First-principles data

Crystal	Space group	Case	Method	Result
Pb₅SiC₂	P3m1	+1.5% (0001) biaxial strain	LDA	density of states within about 0.2 eV of the Fermi level 0.460 states/eV per atom
Mn₃Se₂	P4mm	-	PBEsol	volume 15 Å³ per atom
GaCoO₃	Cmcm	-	PBE+U	lattice constant a 3.135 Å; lattice constant b 5.558 Å; lattice constant c 12.04 Å
ZnMg₃O₄	P-6m2	-	PBEsol+D3(BJ)	calculated band gap 2.4 eV